Computed values

Task: estimate the optB88-vdW//r2SCAN+rVV10 result for the reaction N-H* + MoCp2H2 → N-MoH2(C5H5)* + CpH (MoCp2H2 = bis(cyclopentadienyl)dihydridomolybdenum) at a full inhibitor layer of acetylacetone (enol) (bound by Hacac + NH2* → C5H7O2* + NH3; 3.4 per nm²) on NH2/NH-terminated amorphous Si3N4 (4.3 NH2/nm², 4.3 NH/nm²) (supercell area of 1.16 nm²) (remark: not checked against measurements; a structure isn't fully relaxed; from a constrained structure, not a true saddle; its edge-sharing tetrahedra may be unusually reactive; one patch of a glass that a learned potential made; the slab has a lower form).
Answer: transition-state energy referenced to the reactants at infinite separation 7.01 eV, transition-state energy relative to the adsorbed state 7.83 eV and transition-state energy difference between the inhibited and uninhibited surfaces (inhibited − uninhibited, each at its best site) 5.89 eV

Task: estimate the HSE06 on r2SCAN geometries result for an O atom (bonded to 2 Ga and 2 Zn; 2.59 Å from the defect) at an O vacancy holding one H (charge -1; as H on metal; the missing O was bonded to 2 Ga and 2 Zn; nearest metals Ga at 1.3 Å, Zn at 1.8 Å, Zn at 2.0 Å, Zn at 3.1 Å and Ga at 3.6 Å) in amorphous In-Ga-Zn oxide (In:Ga:Zn = 1:3:6) (remark: such values missed their lab check; a learned potential made the glass; metals trap two of the electrons, and in HSE06 such forms are almost never as stable as charge +1; includes a lasting rearrangement of the glass).
Answer: nuclear quadrupole coupling constant C_Q of ¹⁷O 4.28 MHz

Q: What does r2SCAN+rVV10 give for a 3-atom Au cluster on graphene (lowest form found, unreacted with the surface) (remark: this method missed its lab check)?
A: The average adatom–adatom binding energy per atom of the cluster, isolated-adatom reference (positive = attractive) is 1.22 eV, the reaction energy for cluster(N) → cluster(N−1) + isolated adatom, all adsorbed is 1.23 eV, the formation energy per metal atom (reference: bulk metal) is 2.09 eV and the E_b = (E_slab + n E_atom − E_cluster/slab)/n is 1.72 eV.

Q: What does PBEsol with a finer k-mesh on r2SCAN+rVV10 geometries give for (001)-oriented polar orthorhombic Hf0.5Zr0.5O2 (space group Pca2_1) between short-circuited (110)-oriented tungsten electrodes (8 cation planes thick, ordered alloy, bcc W strained to fit the film, abrupt single-domain model, polarization counted from cubic fluorite, with 1/2 N added for each outermost cation at its top interface, at the top electrode) (remark: the same calculation in r2SCAN+rVV10 missed its lab check; includes any change in the interface's bonding)?
A: The n-type Schottky barrier for P away from the electrode relative to P toward it is -0.06 eV.